First-principles data

At the HSE06 level, Hf3Mg2 (space group R-3m, rhombohedral) shows a density of states N(E) averaged over approximately E_F ± 0.2 eV of 0.802 states/eV per atom.
At the MS-PBEl level, TiNbWN3 (space group Cm, monoclinic) shows a density of states N(E) averaged over approximately E_F ± 0.2 eV of 0.084 states/eV per atom.
According to r2SCAN+D3(BJ), Zr5RuAl4 (space group P4/mmm, tetragonal) has a density of states N(E) averaged over approximately E_F ± 0.2 eV of 0.673 states/eV per atom.
According to r²SCAN, full-Heusler TiCo2Ge has a density of states N(E) averaged over approximately E_F ± 0.2 eV of 0.206 states/eV per atom, an average v_F of 4.332 10⁵ m/s, a near-E_F spin polarization of 99.92 % and a largest local spin magnetic moment μ_spin of 1.187 Bohr magnetons.
At the r²SCAN level, Cu4Si (space group Cmmm) shows a density of states N(E) averaged over approximately E_F ± 0.2 eV of 0.334 states/eV per atom, an intraband plasma frequency ω_p (isotropic average) of 7.662 eV and an orientationally averaged ρλ figure of merit of 8.024 10⁻¹⁶ Ω m².
At the r²SCAN level, TiRh (space group P2/m, monoclinic) shows a density of states N(E) averaged over approximately E_F ± 0.2 eV of 0.865 states/eV per atom.
At the PBEsol level, CrPb4 (space group Im-3m) (remark: not the ground state) shows a density of states N(E) averaged over approximately E_F ± 0.2 eV of 0.638 states/eV per atom, a near-E_F spin polarization of 50.57 %, a G_VRH of 15.67 GPa, a Young's modulus (Voigt–Reuss–Hill average) of 42.33 GPa, a single-crystal elastic constant C11 of 85.47 GPa and a single-crystal elastic constant C12 of 28.25 GPa.
According to HSE06, NiCu5Sn2 (space group Amm2, orthorhombic) (with the lattice vectors of AgCu5Sn2) (remark: doubtful) has a density of states N(E) averaged over approximately E_F ± 0.2 eV of 0.293 states/eV per atom.
At the LDA (VWN) level, Ag7In (space group Fm-3m) shows a density of states N(E) averaged over approximately E_F ± 0.2 eV of 0.210 states/eV per atom.
According to HSE12+SOC, HfTaCu (space group P4/mmm, tetragonal) has a density of states N(E) averaged over approximately E_F ± 0.2 eV of 0.632 states/eV per atom.
At the r2SCAN+SOC level, WRu3Si4 (space group R3, rhombohedral) (+2.25% [11-20]/[1-100] shear strain) shows a density of states N(E) averaged over approximately E_F ± 0.2 eV of 0.523 states/eV per atom, a ΔE vs. the undeformed cell of 2.582 meV/atom and a shearing stress (τ) of 2.735 GPa.
According to WC, MgTiRu2 (space group P4/mmm, tetragonal) has a density of states N(E) averaged over approximately E_F ± 0.2 eV of 0.953 states/eV per atom and an average v_F of 3.820 10⁵ m/s.